Simulation summary

La2PdCuSb4 (P-4m2), +1.5% biaxial strain in the (001) plane by GGA-PBEsol → volume 24.7 Å³ per atom